First-principles data

* LiSc2Te3 (Immm): r2SCAN+rVV10 density of states at the Fermi level with spin-orbit coupling 0.45 per eV per atom